Simulation summary

4H-SiC (P63mc), Cu on Si's site, 4H polytype, hexagonal (h) Si site, neutral, 3 unpaired electrons by PBEsol (remark: from a small supercell, whose images affect the defect strongly) => Cu–C distance to the 3 nearest C neighbors 1.99 Å, k_stretch(Cu–C) for the 3 nearest C atoms 5.1 eV/Å², distance between Cu and its 4th closest C neighbour 2.00 Å, bond-stretching force constant k between Cu and its 4th closest C atom 4.8 eV/Å²
cubic diamond (C), Cu_C defect, neutral defect with 3 unpaired electrons by HSE06 (remark: from a small supercell, whose images affect the defect strongly) => Cu–C distance to the 4 nearest C neighbors 1.78 Å, k_stretch(Cu–C) for the 4 nearest C atoms 20.6 eV/Å²